DFT results

| compound | symmetry | method | shear modulus [GPa] | Young's modulus [GPa] |
|---|---|---|---|---|
| Ba39TcBi16O16 | Fmm2 | r2SCAN+rVV10 | 17 | 43 |
| Sc3TlSb2Te2 | R-3m | DFT-r2SCAN | 29 | 73 |